First-principles data

formula & symmetry & theory & result \\
\hline
rhombohedral Li3Tl(NO3)4 & R32 & r²SCAN & 6s-projected electron count per Tl site in the occupied bands 1.9; band center ε_6s − E$_{VBM}$ of occupied Tl states -2.08 eV; 6p-projected electron count per Tl site in the occupied bands 0.5; band center ε_6p − E$_{VBM}$ of occupied Tl states -5.22 eV; 2p-projected electron count per N site in the occupied bands 1.8; band center ε_2p − E$_{VBM}$ of occupied N states -8.12 eV \\
tetragonal ZnCoLa$_2$N & P4/mmm & r²SCAN & 3d-projected electron count per Zn site in the occupied bands 9.9; occupied Zn 3d band centre relative to E$_F$ -7.29 eV; 2p-projected electron count per N site in the occupied bands 4.1; occupied N 2p band centre relative to E$_F$ -4.13 eV \\
tetragonal Au$_2$BaF$_{12}$ & P$\bar{4}$m2 & r2SCAN+rVV10 & 5p-projected electron count per Ba site in the occupied bands 6.0; band center ε_5p − E$_{VBM}$ of occupied Ba states -9.42 eV; 5d-projected electron count per Au site in the occupied bands 7.9; band center ε_5d − E$_{VBM}$ of occupied Au states -5.17 eV; 2p-projected electron count per F site in the occupied bands 5.5; band center ε_2p − E$_{VBM}$ of occupied F states -2.23 eV \\
hexagonal Sn$_3$ZrSc$_5$ & P6$_3$/mcm & r²SCAN & 5p-projected electron count per Sn site in the occupied bands 3.3; occupied Sn 5p band centre relative to E$_F$ -2.68 eV \\
orthorhombic Pd$_3$Ge & Immm & r²SCAN & 4d-projected electron count per Pd site in the occupied bands 9.3; occupied Pd 4d band centre relative to E$_F$ -2.93 eV; 4s-projected electron count per Ge site in the occupied bands 1.4; occupied Ge 4s band centre relative to E$_F$ -9.42 eV; 4p-projected electron count per Ge site in the occupied bands 2.6; occupied Ge 4p band centre relative to E$_F$ -4.45 eV \\
triclinic C$_{16}$H$_{34}$N$_6$O$_4$S$_2$ & P$\bar{1}$ & r2SCAN+rVV10 & 2p-projected electron count per C site in the occupied bands 2.7; band center ε_2p − E$_{VBM}$ of occupied C states -5.63 eV; 1s-projected electron count per H site in the occupied bands 0.6; band center ε_1s − E$_{VBM}$ of occupied H states -5.83 eV; 2p-projected electron count per O site in the occupied bands 4.5; band center ε_2p − E$_{VBM}$ of occupied O states -4.22 eV \\
monoclinic SnPdSe$_4$ & P2/m & r2SCAN+rVV10 & 4d-projected electron count per Pd site in the occupied bands 8.7; occupied Pd 4d band centre relative to E$_F$ -4.19 eV; 5s-projected electron count per Sn site in the occupied bands 1.3; occupied Sn 5s band centre relative to E$_F$ -8.10 eV; 5p-projected electron count per Sn site in the occupied bands 2.1; 4p-projected electron count per Se site in the occupied bands 4.3 \\
Ca2La5Y & I4/mmm & r²SCAN & 5d-projected electron count per La site in the occupied bands 2.5; occupied La 5d band centre relative to E$_F$ -0.77 eV; 4f-projected electron count per La site in the occupied bands 0.1; occupied La 4f band centre relative to E$_F$ -0.45 eV; 4d-projected electron count per Y site in the occupied bands 1.8; occupied Y 4d band centre relative to E$_F$ -0.70 eV \\
tetragonal CoZnI$_4$ & I4$_1$/a & r2SCAN+U+rVV10 & 3d-projected electron count per Zn site in the occupied bands 10; band center ε_3d − E$_{VBM}$ of occupied Zn states -6.44 eV; 3d-projected electron count per Co site in the occupied bands 7.3; band center ε_3d − E$_{VBM}$ of occupied Co states -4.00 eV; 5p-projected electron count per I site in the occupied bands 5.5; band center ε_5p − E$_{VBM}$ of occupied I states -1.85 eV \\
cubic IrBiBa$_2$O$_6$ & Fm$\bar{3}$m & r²SCAN & 5d-projected electron count per Ir site in the occupied bands 6.3; occupied Ir 5d band centre relative to E$_F$ -4.50 eV; 2p-projected electron count per O site in the occupied bands 5.1; occupied O 2p band centre relative to E$_F$ -3.65 eV \\
Eu(NO3)3 & P21/c & r2SCAN+rVV10 & 5d-projected electron count per Eu site in the occupied bands 1.1; band center ε_5d − E$_{VBM}$ of occupied Eu states -4.90 eV; 4f-projected electron count per Eu site in the occupied bands 6.2; band center ε_4f − E$_{VBM}$ of occupied Eu states -0.99 eV; 2p-projected electron count per N site in the occupied bands 1.8; band center ε_2p − E$_{VBM}$ of occupied N states -7.90 eV \\
orthorhombic Pd$_5$NbTi$_6$ & Immm & r²SCAN & 3d-projected electron count per Ti site in the occupied bands 2.8; occupied Ti 3d band centre relative to E$_F$ -2.00 eV; 4d-projected electron count per Nb site in the occupied bands 4.7; occupied Nb 4d band centre relative to E$_F$ -1.69 eV; 4d-projected electron count per Pd site in the occupied bands 9.2; occupied Pd 4d band centre relative to E$_F$ -4.11 eV \\
V2O2IBr & Pmm2 & r2SCAN+U+rVV10 & 3d-projected electron count per V site in the occupied bands 3.2; band center ε_3d − E$_{VBM}$ of occupied V states -2.78 eV; 2p-projected electron count per O site in the occupied bands 5.0; band center ε_2p − E$_{VBM}$ of occupied O states -5.08 eV; 5p-projected electron count per I site in the occupied bands 5.3; band center ε_5p − E$_{VBM}$ of occupied I states -2.69 eV \\
monoclinic Pd$_2$RhSr$_8$ & C2/m & r2SCAN+rVV10 & 4d-projected electron count per Rh site in the occupied bands 9.2; occupied Rh 4d band centre relative to E$_F$ -1.76 eV; 4d-projected electron count per Pd site in the occupied bands 9.7; occupied Pd 4d band centre relative to E$_F$ -2.66 eV \\
monoclinic Ce$_2$RbBr$_6$ & C2/c & r2SCAN+U & 4p-projected electron count per Rb site in the occupied bands 6.0; band center ε_4p − E$_{VBM}$ of occupied Rb states -13.21 eV; 5d-projected electron count per Ce site in the occupied bands 1.2; band center ε_5d − E$_{VBM}$ of occupied Ce states -5.50 eV; 4f-projected electron count per Ce site in the occupied bands 1.5; band center ε_4f − E$_{VBM}$ of occupied Ce states -0.85 eV \\
orthorhombic CuCa$_2$Sr$_3$ & Immm & r²SCAN & 3d-projected electron count per Cu site in the occupied bands 9.9; occupied Cu 3d band centre relative to E$_F$ -3.15 eV \\
petzite AuAg$_3$Te$_2$ & - & r²SCAN & 4d-projected electron count per Ag site in the occupied bands 9.9; band center ε_4d − E$_{VBM}$ of occupied Ag states -4.18 eV; 5d-projected electron count per Au site in the occupied bands 9.7; band center ε_5d − E$_{VBM}$ of occupied Au states -4.11 eV; 5s-projected electron count per Te site in the occupied bands 1.9; band center ε_5s − E$_{VBM}$ of occupied Te states -11.44 eV \\
tetragonal UKSi$_2$O$_7$ & P4/mbm & r2SCAN+U & 3p-projected electron count per Si site in the occupied bands 0.9; band center ε_3p − E$_{VBM}$ of occupied Si states -5.30 eV; 2p-projected electron count per O site in the occupied bands 5.0; band center ε_2p − E$_{VBM}$ of occupied O states -3.36 eV \\
orthorhombic WBa$_3$N$_4$ & Pnma & r²SCAN & 5p-projected electron count per Ba site in the occupied bands 5.9; band center ε_5p − E$_{VBM}$ of occupied Ba states -12.19 eV; 5d-projected electron count per W site in the occupied bands 3.9; band center ε_5d − E$_{VBM}$ of occupied W states -3.02 eV; 2p-projected electron count per N site in the occupied bands 4.4; band center ε_2p − E$_{VBM}$ of occupied N states -1.67 eV \\
monoclinic Fe$_5$Si & C2/m & r²SCAN & 3d-projected electron count per Fe site in the occupied bands 6.8; occupied Fe 3d band centre relative to E$_F$ -2.58 eV; 3p-projected electron count per Si site in the occupied bands 3.2; occupied Si 3p band centre relative to E$_F$ -4.70 eV \\
orthorhombic MgRaF$_4$ & Cmc2$_1$ & r²SCAN & 2p-projected electron count per F site in the occupied bands 5.8; band center ε_2p − E$_{VBM}$ of occupied F states -1.12 eV \\
monoclinic KSbSeS & C2 & r2SCAN+rVV10 & 3p-projected electron count per K site in the occupied bands 6.0; band center ε_3p − E$_{VBM}$ of occupied K states -13.23 eV; 5s-projected electron count per Sb site in the occupied bands 1.8; band center ε_5s − E$_{VBM}$ of occupied Sb states -8.37 eV; 5p-projected electron count per Sb site in the occupied bands 2.5; 4p-projected electron count per Se site in the occupied bands 4.7 \\
monoclinic In$_4$IBrCl$_2$ & P2/m & r2SCAN+rVV10 & 5s-projected electron count per In site in the occupied bands 1.8; band center ε_5s − E$_{VBM}$ of occupied In states -3.22 eV; 5p-projected electron count per In site in the occupied bands 0.9; 5p-projected electron count per I site in the occupied bands 5.1; band center ε_5p − E$_{VBM}$ of occupied I states -2.80 eV; 4p-projected electron count per Br site in the occupied bands 5.3 \\
monoclinic Sr$_5$Ge$_5$Si$_2$ & C2/m & r²SCAN & 4s-projected electron count per Ge site in the occupied bands 1.6; occupied Ge 4s band centre relative to E$_F$ -8.21 eV; 4p-projected electron count per Ge site in the occupied bands 3.4; occupied Ge 4p band centre relative to E$_F$ -2.22 eV; 3p-projected electron count per Si site in the occupied bands 3.1; occupied Si 3p band centre relative to E$_F$ -3.50 eV \\